Task: estimate the r2SCAN result for eta-AuSn4 (Ccce) (remark: without LO-TO splitting).
Answer: highest zone-center phonon 136 cm-1

Q: What does r2SCAN give for Hf2S (P-3m1) (remark: without LO-TO splitting)?
A: The highest zone-center phonon is 344 cm-1.

Q: What does PBEsol give for MgTaCo2 (P4/mmm) ((001) in-plane biaxial strain of +1.6%, no out-of-plane cell relaxation) (remark: without LO-TO splitting)?
A: The highest zone-center phonon is 301 cm-1.

Q: What does rVV10 give for BiSbSSe2 (P3m1) (with the lattice vectors of InSbSSe2) (remark: without LO-TO splitting)?
A: The highest zone-center phonon is 223 cm-1.

Q: What does PBEsol give for Ta8Pd (I4/mmm) (at 3 GPa) (remark: without LO-TO splitting)?
A: The highest zone-center phonon is 180 cm-1.

Task: estimate the PET-OMat-S (machine-learned potential) result for Hg8SeTe7 (P3m1) (remark: without LO-TO splitting).
Answer: highest zone-center phonon 148 cm-1

Q: What does PBEsol give for PbCd4Se5 (Imm2) (+5.4% [100]/[010] shear strain) (remark: without LO-TO splitting)?
A: The highest zone-center phonon is 187 cm-1.

Q: What does r2SCAN give for ZnO (P63mc) (remark: without LO-TO splitting)?
A: The highest zone-center phonon is 563 cm-1.

Q: What does r2SCAN give for BaCaAg2Te2F2 (P4mm) (1 GPa) (remark: without LO-TO splitting)?
A: The highest zone-center phonon is 266 cm-1.

Q: What does EAM (force field) give for Ta2NiAl3 (P63/mmc) (remark: doubtful: it relaxed to a cell whose proportions differ from the given one's by over 8%; without LO-TO splitting)?
A: The highest zone-center phonon is 448 cm-1.

Q: What does HSE06 give for Zr2TaRh (P4/mmm) (remark: without LO-TO splitting)?
A: The highest zone-center phonon is 212 cm-1.

Task: estimate the HSE06 result for Mg5Se2Te3 (I-4m2) (remark: without LO-TO splitting).
Answer: highest zone-center phonon 303 cm-1